First-principles data

When neutral antisite tellurium on the tin sublattice (Te(Sn)) in trigonal tin ditelluride (P-3m1) (27-atom supercell) is calculated with LDA, the density of states within about 0.4 eV of the Fermi energy is 0.529 states/eV per atom.
When a silver-on-cadmium substitution (Ag(Cd)) in monoclinic CdInGaO4 (Cm) (sublattice concentration 1/4) is calculated with PBEsol+D3(BJ), the net magnetic moment of the simulation cell (spin only) is 0.937 μ_B and the largest on-site spin moment is 0.386 μ_B.